Crystal & Space group & Case & experiment & Theory & Result \\
\hline
AlIn$_{2}$ScO$_{6}$ & #146 & - & - & PBE & V/N 11.8 Å3/atom \\
w-indium(III) nitride & - & - & band gap 0.7 eV (300 K, direct) & HSE06 & calculated energy gap 0.73 eV \\
MoCrC2 & P-3m1 & - & - & PBEsol & V/N 9.3 Å3/atom \\
SnSiC$_{2}$ & #115 & uniaxial strain ∥ [100]: +1.6% & - & PBE & effective mass of electrons 0.31 mₑ \\